First-principles data

At the DFT-r2SCAN level, Cr2Pd9Zn (P4/mmm) shows a plasma energy of 3.49 eV, a Fermi-surface rms average of vF of 2.43 ×10⁵ m/s, an electrical resistivity times electron MFP of 11.6 ×10⁻¹⁶ Ω m², a minimum plasma frequency of 2.85 eV, a largest intraband plasma frequency of 3.76 eV and a product of bulk resistivity and mean free path (ρ0λ) along the optimal axis of 10.3 ×10⁻¹⁶ Ω m².
At the DFT-r2SCAN level, Y3Rh5Si2 (P4/mbm) shows a plasma energy of 3.90 eV, a Fermi-surface rms average of vF of 6.22 ×10⁵ m/s, an electrical resistivity times electron MFP of 20.8 ×10⁻¹⁶ Ω m², a minimum plasma frequency of 1.74 eV, a largest intraband plasma frequency of 6.29 eV and a product of bulk resistivity and mean free path (ρ0λ) along the optimal axis of 8.41 ×10⁻¹⁶ Ω m².
According to DFT-r2SCAN, La2Pd3ZnSb4 (P-4m2) has a plasma energy of 3.06 eV, a Fermi-surface rms average of vF of 5.51 ×10⁵ m/s, an electrical resistivity times electron MFP of 33.0 ×10⁻¹⁶ Ω m², a minimum plasma frequency of 1.46 eV, a largest intraband plasma frequency of 3.60 eV and a product of bulk resistivity and mean free path (ρ0λ) along the optimal axis of 24.9 ×10⁻¹⁶ Ω m².
At the DFT-r2SCAN level, Pd8Ga2Si (C2/m) shows a plasma energy of 4.05 eV, a Fermi-surface rms average of vF of 5.50 ×10⁵ m/s, an electrical resistivity times electron MFP of 17.2 ×10⁻¹⁶ Ω m², a minimum plasma frequency of 3.60 eV, a largest intraband plasma frequency of 4.54 eV and a product of bulk resistivity and mean free path (ρ0λ) along the optimal axis of 13.9 ×10⁻¹⁶ Ω m².
At the DFT-r2SCAN level, Ca2MnIr3 (R-3m) shows a plasma energy of 2.62 eV, a Fermi-surface rms average of vF of 2.51 ×10⁵ m/s, an electrical resistivity times electron MFP of 20.1 ×10⁻¹⁶ Ω m², a minimum plasma frequency of 2.30 eV, a largest intraband plasma frequency of 2.77 eV and a product of bulk resistivity and mean free path (ρ0λ) along the optimal axis of 18.9 ×10⁻¹⁶ Ω m².
At the DFT-r2SCAN level, Y7AuS5 (Cmcm) shows a plasma energy of 3.03 eV, a Fermi-surface rms average of vF of 4.08 ×10⁵ m/s, an electrical resistivity times electron MFP of 23.3 ×10⁻¹⁶ Ω m², a minimum plasma frequency of 2.29 eV, a largest intraband plasma frequency of 3.73 eV and a product of bulk resistivity and mean free path (ρ0λ) along the optimal axis of 16.1 ×10⁻¹⁶ Ω m².
According to DFT-r2SCAN, Y2Fe2Rh3B4 (Fmmm) has a plasma energy of 2.30 eV, a Fermi-surface rms average of vF of 2.72 ×10⁵ m/s, an electrical resistivity times electron MFP of 28.4 ×10⁻¹⁶ Ω m², a minimum plasma frequency of 1.97 eV, a largest intraband plasma frequency of 2.70 eV and a product of bulk resistivity and mean free path (ρ0λ) along the optimal axis of 20.0 ×10⁻¹⁶ Ω m².
According to DFT-r2SCAN, Ti4RhGa3 (P4/mmm) has a plasma energy of 3.64 eV, a Fermi-surface rms average of vF of 3.14 ×10⁵ m/s, an electrical resistivity times electron MFP of 12.3 ×10⁻¹⁶ Ω m², a minimum plasma frequency of 3.33 eV, a largest intraband plasma frequency of 3.78 eV and a product of bulk resistivity and mean free path (ρ0λ) along the optimal axis of 11.1 ×10⁻¹⁶ Ω m².
According to DFT-r2SCAN, ScNi9Sb2 (P4/mmm) has a plasma energy of 2.18 eV, a Fermi-surface rms average of vF of 2.49 ×10⁵ m/s, an electrical resistivity times electron MFP of 27.3 ×10⁻¹⁶ Ω m², a minimum plasma frequency of 1.38 eV, a largest intraband plasma frequency of 2.48 eV and a product of bulk resistivity and mean free path (ρ0λ) along the optimal axis of 21.3 ×10⁻¹⁶ Ω m².
According to DFT-r2SCAN, Ni8Si2B (C2/m) has a plasma energy of 3.37 eV, a Fermi-surface rms average of vF of 2.69 ×10⁵ m/s, an electrical resistivity times electron MFP of 12.8 ×10⁻¹⁶ Ω m², a minimum plasma frequency of 2.74 eV, a largest intraband plasma frequency of 4.04 eV and a product of bulk resistivity and mean free path (ρ0λ) along the optimal axis of 9.15 ×10⁻¹⁶ Ω m².
At the DFT-r2SCAN level, ScMn2Pt9 (P4/mmm) shows a plasma energy of 4.79 eV, a Fermi-surface rms average of vF of 4.18 ×10⁵ m/s, an electrical resistivity times electron MFP of 10.1 ×10⁻¹⁶ Ω m², a minimum plasma frequency of 4.46 eV, a largest intraband plasma frequency of 4.94 eV and a product of bulk resistivity and mean free path (ρ0λ) along the optimal axis of 9.54 ×10⁻¹⁶ Ω m².
According to DFT-r2SCAN, HoFe6Ga6 (Immm) has a plasma energy of 3.09 eV, a Fermi-surface rms average of vF of 3.69 ×10⁵ m/s, an electrical resistivity times electron MFP of 22.7 ×10⁻¹⁶ Ω m², a minimum plasma frequency of 2.51 eV, a largest intraband plasma frequency of 3.91 eV and a product of bulk resistivity and mean free path (ρ0λ) along the optimal axis of 17.0 ×10⁻¹⁶ Ω m².
According to DFT-r2SCAN, Ni4RuAl5 (P4/mmm) has a plasma energy of 5.30 eV, a Fermi-surface rms average of vF of 5.47 ×10⁵ m/s, an electrical resistivity times electron MFP of 10.1 ×10⁻¹⁶ Ω m², a minimum plasma frequency of 3.99 eV, a largest intraband plasma frequency of 5.85 eV and a product of bulk resistivity and mean free path (ρ0λ) along the optimal axis of 8.60 ×10⁻¹⁶ Ω m².
According to DFT-r2SCAN, RhGeSb (P2_1/c) has a plasma energy of 3.78 eV, a Fermi-surface rms average of vF of 4.84 ×10⁵ m/s, an electrical resistivity times electron MFP of 18.1 ×10⁻¹⁶ Ω m², a minimum plasma frequency of 3.08 eV, a largest intraband plasma frequency of 4.45 eV and a product of bulk resistivity and mean free path (ρ0λ) along the optimal axis of 13.6 ×10⁻¹⁶ Ω m².
According to DFT-r2SCAN, PrAu2In (Fm-3m) has a plasma energy of 5.76 eV, a Fermi-surface rms average of vF of 8.79 ×10⁵ m/s and an electrical resistivity times electron MFP of 13.6 ×10⁻¹⁶ Ω m².
At the DFT-r2SCAN level, HfTi3Bi2As2 (P3m1) shows a plasma energy of 2.05 eV, a Fermi-surface rms average of vF of 3.01 ×10⁵ m/s, an electrical resistivity times electron MFP of 38.7 ×10⁻¹⁶ Ω m², a minimum plasma frequency of 1.85 eV, a largest intraband plasma frequency of 2.14 eV and a product of bulk resistivity and mean free path (ρ0λ) along the optimal axis of 34.7 ×10⁻¹⁶ Ω m².
At the DFT-r2SCAN level, BaSrAgSn (F-43m) shows a plasma energy of 3.39 eV, a Fermi-surface rms average of vF of 4.34 ×10⁵ m/s and an electrical resistivity times electron MFP of 23.4 ×10⁻¹⁶ Ω m².
At the DFT-r2SCAN level, Ca2CuAu3 (Fmmm) shows a plasma energy of 4.75 eV, a Fermi-surface rms average of vF of 7.94 ×10⁵ m/s, an electrical resistivity times electron MFP of 18.3 ×10⁻¹⁶ Ω m², a minimum plasma frequency of 4.25 eV, a largest intraband plasma frequency of 5.18 eV and a product of bulk resistivity and mean free path (ρ0λ) along the optimal axis of 15.4 ×10⁻¹⁶ Ω m².
At the DFT-r2SCAN level, CrZr2S4 (C2/m) shows a plasma energy of 2.48 eV, a Fermi-surface rms average of vF of 4.10 ×10⁵ m/s, an electrical resistivity times electron MFP of 35.1 ×10⁻¹⁶ Ω m², a minimum plasma frequency of 1.35 eV, a largest intraband plasma frequency of 3.07 eV and a product of bulk resistivity and mean free path (ρ0λ) along the optimal axis of 25.2 ×10⁻¹⁶ Ω m².
According to DFT-r2SCAN, Sc4Ga3Al (Pmm2) has a plasma energy of 3.15 eV, a Fermi-surface rms average of vF of 3.37 ×10⁵ m/s, an electrical resistivity times electron MFP of 17.9 ×10⁻¹⁶ Ω m², a minimum plasma frequency of 2.43 eV, a largest intraband plasma frequency of 3.47 eV and a product of bulk resistivity and mean free path (ρ0λ) along the optimal axis of 14.3 ×10⁻¹⁶ Ω m².
At the DFT-r2SCAN level, Mg5Pt2Bi2 (Cmce) shows a plasma energy of 3.20 eV, a Fermi-surface rms average of vF of 5.54 ×10⁵ m/s, an electrical resistivity times electron MFP of 28.8 ×10⁻¹⁶ Ω m², a minimum plasma frequency of 3.04 eV, a largest intraband plasma frequency of 3.40 eV and a product of bulk resistivity and mean free path (ρ0λ) along the optimal axis of 26.0 ×10⁻¹⁶ Ω m².
According to DFT-r2SCAN, BaCa2Ag2Sn2 (R-3m) has a plasma energy of 0.97 eV, a Fermi-surface rms average of vF of 3.19 ×10⁵ m/s, an electrical resistivity times electron MFP of 179 ×10⁻¹⁶ Ω m², a minimum plasma frequency of 0.89 eV, a largest intraband plasma frequency of 1.01 eV and a product of bulk resistivity and mean free path (ρ0λ) along the optimal axis of 168 ×10⁻¹⁶ Ω m².
According to DFT-r2SCAN, PdPt2Al2 (P4/mbm) has a plasma energy of 5.05 eV, a Fermi-surface rms average of vF of 6.71 ×10⁵ m/s, an electrical resistivity times electron MFP of 13.9 ×10⁻¹⁶ Ω m², a minimum plasma frequency of 4.50 eV, a largest intraband plasma frequency of 6.01 eV and a product of bulk resistivity and mean free path (ρ0λ) along the optimal axis of 9.54 ×10⁻¹⁶ Ω m².
According to DFT-r2SCAN, La2Rh3 (Cmce) has a plasma energy of 2.91 eV, a Fermi-surface rms average of vF of 2.73 ×10⁵ m/s, an electrical resistivity times electron MFP of 18.0 ×10⁻¹⁶ Ω m², a minimum plasma frequency of 1.91 eV, a largest intraband plasma frequency of 3.32 eV and a product of bulk resistivity and mean free path (ρ0λ) along the optimal axis of 12.9 ×10⁻¹⁶ Ω m².
At the DFT-r2SCAN level, SrCu6Ga6 (Immm) shows a plasma energy of 5.14 eV, a Fermi-surface rms average of vF of 7.31 ×10⁵ m/s, an electrical resistivity times electron MFP of 14.6 ×10⁻¹⁶ Ω m², a minimum plasma frequency of 4.54 eV, a largest intraband plasma frequency of 5.95 eV and a product of bulk resistivity and mean free path (ρ0λ) along the optimal axis of 11.6 ×10⁻¹⁶ Ω m².
According to DFT-r2SCAN, Sc3RhZn8 (R3m) has a plasma energy of 2.48 eV, a Fermi-surface rms average of vF of 3.02 ×10⁵ m/s, an electrical resistivity times electron MFP of 26.0 ×10⁻¹⁶ Ω m², a minimum plasma frequency of 1.53 eV, a largest intraband plasma frequency of 2.83 eV and a product of bulk resistivity and mean free path (ρ0λ) along the optimal axis of 19.9 ×10⁻¹⁶ Ω m².
At the DFT-r2SCAN level, ErAuSn (P6_3mc) shows a plasma energy of 1.74 eV, a Fermi-surface rms average of vF of 4.78 ×10⁵ m/s, an electrical resistivity times electron MFP of 97.9 ×10⁻¹⁶ Ω m², a minimum plasma frequency of 1.14 eV, a largest intraband plasma frequency of 1.97 eV and a product of bulk resistivity and mean free path (ρ0λ) along the optimal axis of 80.6 ×10⁻¹⁶ Ω m².
According to r2SCAN+U, SrEu2NpO6 (C2/m) has a plasma energy of 0.21 eV, a Fermi-surface rms average of vF of 0.14 ×10⁵ m/s, an electrical resistivity times electron MFP of 169 ×10⁻¹⁶ Ω m², a minimum plasma frequency of 0.16 eV, a largest intraband plasma frequency of 0.26 eV and a product of bulk resistivity and mean free path (ρ0λ) along the optimal axis of 118 ×10⁻¹⁶ Ω m².
According to r2SCAN+rVV10, Sn2TeSe2 (Immm) has a plasma energy of 3.77 eV, a Fermi-surface rms average of vF of 6.78 ×10⁵ m/s, an electrical resistivity times electron MFP of 24.5 ×10⁻¹⁶ Ω m², a minimum plasma frequency of 3.10 eV, a largest intraband plasma frequency of 4.49 eV and a product of bulk resistivity and mean free path (ρ0λ) along the optimal axis of 18.0 ×10⁻¹⁶ Ω m².
According to DFT-r2SCAN, TaRuRhZn (F-43m) has a plasma energy of 1.87 eV, a Fermi-surface rms average of vF of 4.84 ×10⁵ m/s and an electrical resistivity times electron MFP of 72.3 ×10⁻¹⁶ Ω m².
At the DFT-r2SCAN level, Nb3Ir5 (Cmmm) shows a plasma energy of 4.06 eV, a Fermi-surface rms average of vF of 4.14 ×10⁵ m/s, an electrical resistivity times electron MFP of 14.2 ×10⁻¹⁶ Ω m², a minimum plasma frequency of 3.79 eV, a largest intraband plasma frequency of 4.20 eV and a product of bulk resistivity and mean free path (ρ0λ) along the optimal axis of 13.6 ×10⁻¹⁶ Ω m².
At the DFT-r2SCAN level, Ti6CN (C2/m) shows a plasma energy of 3.21 eV, a Fermi-surface rms average of vF of 2.92 ×10⁵ m/s, an electrical resistivity times electron MFP of 14.6 ×10⁻¹⁶ Ω m², a minimum plasma frequency of 2.79 eV, a largest intraband plasma frequency of 3.93 eV and a product of bulk resistivity and mean free path (ρ0λ) along the optimal axis of 9.95 ×10⁻¹⁶ Ω m².